YB (Pnma)
functional: DFT (r2SCAN)
states at the Fermi level: 0.24 per eV per atom